First-principles data

Within RPBE on r²SCAN geometries, the Be(i) defect in NiSi in Pnma (remark: not checked against measurements) is found to have a solution energy of Be relative to bulk Be of 0.96 eV.

a w-ZnO(0001) parallel-plate capacitor (MoSi2(110) plates, shorted, V = 0) (thickness of 8 cation monolayers, tetragonal MoSi2 clamped to the film in plane, abrupt single-domain approximation) was studied in HSE06 band edges on the r²SCAN+rVV10 line-up (remark: this method missed its lab check; the electrode is strained by up to 5.6%; carriers spilled into the film in r2SCAN+rVV10, so barriers and fields reflect a pinned band edge, not the interface), where its E_C − E_F at the interface that the polarisation points away from equals -0.31 eV, its electron Schottky barrier height with polarization pointing toward the interface equals 0.60 eV, its hole Schottky barrier height with polarization pointing away from the interface equals 2.86 eV and its hole SBH at the interface on the head side of the polarization vector equals 1.95 eV.

An O atom (bonded to 3 In and 1 Zn at 2.13 to 2.27 Å) in amorphous In-Zn mixed oxide with a molar In-to-Zn ratio of 5:1 (defect-free, melt-quenched sample 5) was studied in r²SCAN with semicore states (remark: such values missed their lab check; a learned potential made the glass), where its ¹⁷O quadrupolar coupling constant C_Q equals -2.81 MHz.

the reaction Ru(dmbd)(CO)3* → Ru(dmbd)(CO)2* + CO* on Ru(0001) precovered with 3.8 CO per nm² (1.59 nm² cell, dmbd: 2,3-dimethylbutadiene) was studied in harmonic transition-state theory on RPBE//rev-vdW-DF2 (remark: a ligand is bound by another atom than usual; an adsorbed state may be short-lived; may be too fast, as any rise to the separated fragments isn't counted), where its decadic logarithm of the forward rate coefficient in s⁻¹ at 200 °C equals 13.0, its decadic logarithm of the forward rate coefficient in s⁻¹ at 300 °C equals 13.1 and its decadic logarithm of the forward rate coefficient in s⁻¹ at 400 °C equals 13.1.

a single nickel adatom on a free-standing 2H-WS2 monolayer compressed biaxially by 2% was studied in r²SCAN+rVV10 (remark: not checked against measurements), where its binding energy of the free neutral atom to the sheet (positive if bound) equals 2.92 eV.

Within HSE06 on r²SCAN+rVV10 geometries, P42/nmc HfO2 containing 12.5 cation% Gd, 6.25 cation% Si and compensating vacancies on 3.12% of O sites (cell and ions relaxed to zero stress, single Hf26Gd4Si2O62 SQS cell) (remark: not checked against measurements; the polar phase is strongly distorted; the tetragonal cell is distorted, and is tetragonal only on average; 4f levels left out) is found to have a highest occupied state relative to that of the ferroelectric Pca2_1 phase (anion alignment) of -0.21 eV and a conduction band edge relative to that of the polar Pca21 phase, with levels aligned at the anions of 0.20 eV.

Within r²SCAN+rVV10, a free-standing (-111) film of 6 cation layers cut from monoclinic (P21/c) ZrO2 (bare, doped with 2 N for O and 1 O vacancy per 44 Å² cell, dopants in the middle layers) (remark: not checked against measurements) is found to have an average bond-vector distortion on doping, cation layer 1 from the surface, two-face average of 0.05 angstrom, an average bond-vector distortion on doping, cation layer 2 from the surface, two-face average of 0.09 angstrom and an average bond-vector distortion on doping, cation layer 3 from the surface, two-face average of 0.23 angstrom.

The Li(i)–Ca(Hf) pair in m-HfO2 (global-minimum configuration found for each charge state) was studied in DFT-HSE06 (remark: not checked against measurements), where its lowest diagonal component of the elastic dipole tensor in its principal axes, for charge state -1 and a Fermi level at the valence band edge (positive if it swells the crystal) equals 5.6 eV, its intermediate principal value of the force dipole tensor (elastic dipole, positive for dilation of the crystal) in the -1 charge state, E_F at the valence band top equals 9.5 eV and its largest elastic dipole eigenvalue at charge -1, Fermi energy at the valence-band maximum (positive if the lattice expands) equals 17.4 eV.